Computed values

Q: What does r2SCAN+rVV10 give for the reaction Ti-O + CH3OH → Ti-OCH3 + H-O of one molecule with one Ti-O bond in TiO2 (amorphous) (molecule-free starting geometry, one bond chosen for a low-lying saddle point: length 2.08 Å, target Ti attached to 5 O, departing O attached to 2 Ti at 143° relative to the bond) (remark: a learned potential made the glass)?
A: The Bader charge of the attacked Ti is 2.32 e and the Bader charge of the leaving O is -1.04 e.